Calculated properties

rev-vdW-DF2 predicts that Ge on the Al site (GeAl) (site 2 of 8) in Zr3NbAl12 (P4mm, no. 99) (1 in 24) has a mean density of states in a window of roughly ±0.4 eV centred on EF of 0.321 states/eV per atom.
r²SCAN gives P on the Bi site (PBi) in Ba5Sn2Bi (Fmmm, no. 69) (1 in 4) a mean density of states in a window of roughly ±0.4 eV centred on EF of 0.469 states/eV per atom.
r2SCAN+SOC gives Nb on the Mo site (NbMo) in β-Mn-type Mo3Al2C (1 in 12) (remark: doubtful: the cells may differ in a second way, such as a distortion that only some of them made, so their differences needn't come from the stated change) a mean density of states in a window of roughly ±0.4 eV centred on EF of 0.578 states/eV per atom.
r²SCAN predicts that a neutral Ga vacancy (8-fold site) in Ca3Cu2Ga9 (C2/m) (28-atom cell) has a mean density of states in a window of roughly ±0.4 eV centred on EF of 0.291 states/eV per atom.
r²SCAN predicts that neutral interstitial Pd (Pd_i) in La2PdCuGe2 (P-6m2, no. 187) (24-atom cell) has a mean density of states in a window of roughly ±0.4 eV centred on EF of 0.498 states/eV per atom.
MS2 gives Sc3PdPt2Sn3 (P-62m, no. 189) a mean density of states in a window of roughly ±0.4 eV centred on EF of 0.341 states/eV per atom.
PBEsol predicts that Pt5Ni3Ge7Si (Pm, no. 6) has a mean density of states in a window of roughly ±0.4 eV centred on EF of 0.313 states/eV per atom.
r²SCAN gives a neutral Ni-on-Sn antisite defect (NiSn) (site 3 of 3) in Sr2PdNi3Sn4 (P-4m2, no. 115) (30-atom cell) a mean density of states in a window of roughly ±0.4 eV centred on EF of 0.617 states/eV per atom.
MN15-L gives a neutral vacant Rh site (VRh) (next to 12 Rh) in YRh7 (Fm-3m, no. 225) (32-atom cell) a mean density of states in a window of roughly ±0.4 eV centred on EF of 0.998 states/eV per atom.
OFR2 gives β-W a mean density of states in a window of roughly ±0.4 eV centred on EF of 0.421 states/eV per atom.
HSE06 gives a neutral Ga-on-Ge antisite defect (GaGe) in LaIr2GaGe (P4/nmm, no. 129) (30-atom cell) a mean density of states in a window of roughly ±0.4 eV centred on EF of 0.448 states/eV per atom.
optB88-vdW gives Pt2Si3 (P63/mmc, no. 194) a mean density of states in a window of roughly ±0.4 eV centred on EF of 0.292 states/eV per atom.
SG4 gives Co on the Ni site (CoNi) in MoPtNi4 (F-43m, no. 216) (1 in 16) a mean density of states in a window of roughly ±0.4 eV centred on EF of 0.993 states/eV per atom.
MS0 gives a neutral vacant Te site (VTe) (site 4 of 4) in InSb4Te7 (P-3m1, no. 164) (36-atom cell) a mean density of states in a window of roughly ±0.4 eV centred on EF of 0.290 states/eV per atom.
mBEEF predicts that IrPd (Fddd, no. 70) has a mean density of states in a window of roughly ±0.4 eV centred on EF of 1.054 states/eV per atom.
r²SCAN predicts that Ti3Nb2W2N7 (P3m1, no. 156) has a mean density of states in a window of roughly ±0.4 eV centred on EF of 0.359 states/eV per atom.
PBEsol predicts that a neutral vacant Ca site (VCa) in CaPdAu (C2/m, no. 12) (36-atom cell) has a mean density of states in a window of roughly ±0.4 eV centred on EF of 0.370 states/eV per atom.
r2SCAN+rVV10 gives Os substituting for Fe in FeCo4Ga3 (P4/mmm) (1 in 4) a mean density of states in a window of roughly ±0.4 eV centred on EF of 0.412 states/eV per atom, a spin polarisation of the electronic states near the Fermi level of 15.69 % and a largest on-site spin moment of 3.132 Bohr magnetons.
HSE12s gives a neutral vacant Sn site (VSn) (site 1 of 3) in SnSi3 (Pm, no. 6) (24-atom cell) a mean density of states in a window of roughly ±0.4 eV centred on EF of 0.133 states/eV per atom.
PBEsol predicts that Ag3Sb (Pmmn, no. 59) has a mean density of states in a window of roughly ±0.4 eV centred on EF of 0.247 states/eV per atom.
r²SCAN predicts that Cr on the vanadium site (Cr_V) in Nb3VS6 (P6322, no. 182) (1 in 4) has a mean density of states in a window of roughly ±0.4 eV centred on EF of 0.137 states/eV per atom, a spin polarisation of the electronic states near the Fermi level of 76.16 %, a total magnetic moment per cell of 9.078 Bohr magnetons and a largest on-site spin moment of 2.929 Bohr magnetons.
r2SCAN+D3(BJ)-ATM gives a neutral Sb vacancy (6-fold site) in BaPd6Sb4 (P-6m2) (33-atom cell) a mean density of states in a window of roughly ±0.4 eV centred on EF of 0.463 states/eV per atom.
r²SCAN gives Pd substituting for Ru in L12 NbRu3 (Pm-3m) (1 in 24) a mean density of states in a window of roughly ±0.4 eV centred on EF of 1.005 states/eV per atom.
PBEsol gives Sr on the Sc site (SrSc) (next to 2 As, 3 P and 1 Sb) in Sc6P3As2Sb (P-1, no. 2) (1 in 18) a mean density of states in a window of roughly ±0.4 eV centred on EF of 0.214 states/eV per atom.
PBEsol predicts that Pt2TiPdSiGe (P4mm) has a mean density of states in a window of roughly ±0.4 eV centred on EF of 0.671 states/eV per atom and an excess enthalpy over a mechanical mixture of P4mm Pt2Pd2SiGe and P4mm Pt2Ti2SiGe of 118.3 meV per atom.
vdW-DF3-opt2 predicts that Pb on the Ga site (PbGa) (next to 3 Cu and 3 Ni) in Zr2Ni3CuGa2 (P3m1, no. 156) (1 in 8) has a mean density of states in a window of roughly ±0.4 eV centred on EF of 0.600 states/eV per atom.
WC gives Ga substituting for In in Mg3RhIn3 (P63/mmc) (1 in 12) a mean density of states in a window of roughly ±0.4 eV centred on EF of 0.376 states/eV per atom.
r²SCAN gives Co2ZnSn4 (R-3m, no. 166) a mean density of states in a window of roughly ±0.4 eV centred on EF of 0.519 states/eV per atom.
GAM gives a neutral In vacancy in Ca3InO (Pm-3m) (35-atom cell) a mean density of states in a window of roughly ±0.4 eV centred on EF of 0.435 states/eV per atom.
r²SCAN predicts that Cu substituting for Pt in SrPt2GaAl (I-4m2) (1 in 10) has a mean density of states in a window of roughly ±0.4 eV centred on EF of 0.441 states/eV per atom.
r²SCAN gives a neutral vacant W site (VW) (site 1 of 2) in W2Ru3Ir3 (Pm, no. 6) (32-atom cell) a mean density of states in a window of roughly ±0.4 eV centred on EF of 0.732 states/eV per atom.
HSEsol gives the Y2Au2Pb (1 0 0) surface (P42/mnm, no. 136) (15.9 Å film) a mean density of states in a window of roughly ±0.4 eV centred on EF of 0.442 states/eV per atom.